Computed values

SnGeSSe3 (Pm) / SCAN / hole mass (harmonic mean over directions) 0.547 m_e